Relaxed structures from a DFT study of atomic H adsorbed on Al-terminated Al3Ta(110) precovered with 17.2 Al per nm²

They can include metastable forms and reference structures, such as a clean host or a free molecule. Learned potentials proposed many of the starting structures, and made any amorphous part.

A slab (Al90HTa18), relaxed in rev-vdW-DF2 with the first 48 atoms held:
109
Lattice="10.8783 0 0 -2.7196 12.8247 0 0 0 25" pbc="T T F"
Al 1.36 2.138 6
Al 4.079 2.138 6
Al 6.799 2.138 6
Al 9.518 2.138 6
Al -1.36 6.412 6
Al 1.36 6.412 6
Al 4.079 6.412 6
Al 6.799 6.412 6
Al -1.36 10.687 6
Al 1.36 10.687 6
Al 4.079 10.687 6
Al 6.799 10.687 6
Al 0 0 7.36
Ta 2.72 0 7.36
Al 5.439 0 7.36
Ta 8.159 0 7.36
Ta 0 4.275 7.36
Al 2.72 4.275 7.36
Ta 5.439 4.275 7.36
Al 8.159 4.275 7.36
Al 0 8.55 7.36
Ta 2.72 8.55 7.36
Al 5.439 8.55 7.36
Ta 8.159 8.55 7.36
Al 1.36 2.138 8.72
Al 4.079 2.138 8.72
Al 6.799 2.138 8.72
Al 9.518 2.138 8.72
Al -1.36 6.412 8.72
Al 1.36 6.412 8.72
Al 4.079 6.412 8.72
Al 6.799 6.412 8.72
Al -1.36 10.687 8.72
Al 1.36 10.687 8.72
Al 4.079 10.687 8.72
Al 6.799 10.687 8.72
Ta 0 0 10.079
Al 2.72 0 10.079
Ta 5.439 0 10.079
Al 8.159 0 10.079
Al 0 4.275 10.079
Ta 2.72 4.275 10.079
Al 5.439 4.275 10.079
Ta 8.159 4.275 10.079
Ta 0 8.55 10.079
Al 2.72 8.55 10.079
Ta 5.439 8.55 10.079
Al 8.159 8.55 10.079
Al 1.36 2.139 11.44
Al 4.079 2.139 11.439
Al 6.799 2.139 11.44
Al 9.518 2.139 11.442
Al 1.364 6.41 11.425
Al 4.079 6.411 11.445
Al 6.8 6.411 11.446
Al 9.514 6.41 11.424
Al -1.361 10.69 11.439
Al 1.36 10.69 11.438
Al 4.081 10.686 11.441
Al 6.798 10.686 11.44
Ta 2.719 0.002 12.734
Ta 8.16 0 12.735
Ta 0 4.285 12.746
Ta 5.439 4.275 12.745
Ta 2.718 8.549 12.743
Ta 8.161 8.55 12.742
Al -0.002 0.008 12.936
Al 5.441 0.004 12.934
Al 2.722 4.266 12.941
Al 8.156 4.264 12.942
Al 0 8.554 12.895
Al 5.439 8.545 12.954
Al -1.355 6.416 14.122
Al 1.354 6.415 14.125
Al 1.359 2.139 14.173
Al 4.081 2.128 14.171
Al 6.8 2.125 14.169
Al 9.519 2.137 14.178
Al 4.074 6.401 14.184
Al 6.806 6.402 14.189
Al -1.366 10.707 14.167
Al 1.366 10.706 14.165
Al 4.084 10.689 14.168
Al 6.797 10.69 14.165
Al 2.718 0.001 15.555
Al 5.439 4.236 15.567
Al -0.002 4.283 15.557
Al 2.745 8.572 15.565
Al 8.139 8.57 15.565
Al 5.443 12.809 15.558
Al 0.001 8.661 15.683
Al 2.723 12.797 15.844
Al 8.158 12.808 15.845
Al 2.731 4.2 15.878
Al 8.145 4.196 15.878
Al 5.444 8.545 15.893
Al 1.461 6.415 16.861
Al 9.429 6.413 16.863
Al 1.354 2.102 16.991
Al 4.083 2.087 16.998
Al 6.793 2.084 16.994
Al 9.524 2.096 16.99
Al 4.106 6.373 16.989
Al 6.783 6.374 16.993
Al -1.357 10.691 16.988
Al 1.36 10.688 16.992
Al 4.085 10.684 16.993
Al 6.801 10.686 16.989
H 0.011 6.719 17.867

A slab (Al90HTa18), relaxed in rev-vdW-DF2 with the first 48 atoms held:
109
Lattice="10.8783 0 0 -2.7196 12.8247 0 0 0 25" pbc="T T F"
Al 1.36 2.138 6
Al 4.079 2.138 6
Al 6.799 2.138 6
Al 9.518 2.138 6
Al -1.36 6.412 6
Al 1.36 6.412 6
Al 4.079 6.412 6
Al 6.799 6.412 6
Al -1.36 10.687 6
Al 1.36 10.687 6
Al 4.079 10.687 6
Al 6.799 10.687 6
Al 0 0 7.36
Ta 2.72 0 7.36
Al 5.439 0 7.36
Ta 8.159 0 7.36
Ta 0 4.275 7.36
Al 2.72 4.275 7.36
Ta 5.439 4.275 7.36
Al 8.159 4.275 7.36
Al 0 8.55 7.36
Ta 2.72 8.55 7.36
Al 5.439 8.55 7.36
Ta 8.159 8.55 7.36
Al 1.36 2.138 8.72
Al 4.079 2.138 8.72
Al 6.799 2.138 8.72
Al 9.518 2.138 8.72
Al -1.36 6.412 8.72
Al 1.36 6.412 8.72
Al 4.079 6.412 8.72
Al 6.799 6.412 8.72
Al -1.36 10.687 8.72
Al 1.36 10.687 8.72
Al 4.079 10.687 8.72
Al 6.799 10.687 8.72
Ta 0 0 10.079
Al 2.72 0 10.079
Ta 5.439 0 10.079
Al 8.159 0 10.079
Al 0 4.275 10.079
Ta 2.72 4.275 10.079
Al 5.439 4.275 10.079
Ta 8.159 4.275 10.079
Ta 0 8.55 10.079
Al 2.72 8.55 10.079
Ta 5.439 8.55 10.079
Al 8.159 8.55 10.079
Al 1.359 2.137 11.435
Al 4.077 2.137 11.445
Al 6.794 2.138 11.446
Al 9.516 2.135 11.439
Al -1.36 6.412 11.429
Al 1.359 6.408 11.436
Al 4.078 6.412 11.443
Al 6.798 6.416 11.434
Al -1.359 10.689 11.439
Al 1.363 10.687 11.445
Al 4.08 10.687 11.444
Al 6.799 10.688 11.435
Ta 2.72 0 12.738
Ta 8.155 0 12.738
Ta -0.01 4.27 12.722
Ta 8.165 8.554 12.72
Ta 5.428 4.281 12.768
Ta 2.728 8.544 12.766
Al 10.877 -0.001 12.939
Al 2.705 4.264 12.943
Al 8.151 4.272 12.926
Al 0.005 8.552 12.928
Al 5.45 8.56 12.94
Al 5.437 0 12.952
Al 1.352 6.396 14.141
Al 6.805 6.428 14.134
Al 9.517 6.411 14.148
Al 1.353 2.14 14.161
Al 4.072 2.144 14.188
Al 6.795 2.138 14.182
Al 9.514 2.127 14.168
Al 4.078 6.413 14.156
Al -1.357 10.695 14.168
Al 1.361 10.685 14.181
Al 4.084 10.681 14.187
Al 6.804 10.683 14.161
Al 0.022 4.275 15.538
Al 8.143 8.546 15.536
Al 2.717 0.02 15.561
Al 5.461 4.28 15.63
Al 2.696 8.544 15.627
Al 5.441 12.801 15.561
Al 8.201 4.206 15.826
Al -0.038 8.606 15.83
Al 2.731 4.325 15.876
Al 5.429 8.499 15.857
Al -2.719 12.82 15.875
Al 2.719 12.823 15.893
Al 1.29 6.449 16.906
Al 6.875 6.365 16.895
Al 6.806 2.112 17.001
Al 9.54 2.115 16.995
Al 1.373 2.164 16.983
Al 4.08 2.153 16.999
Al -1.358 6.407 16.964
Al -1.38 10.701 16.994
Al 1.352 10.708 17
Al 4.08 10.667 16.998
Al 6.785 10.652 16.983
Al 4.071 6.415 17.144
H 4.123 6.445 18.756
